Calculations on CoInK2O4 (No. 8) with DFT (PBEsol) yield a formation energy of -1.3 eV atom⁻¹.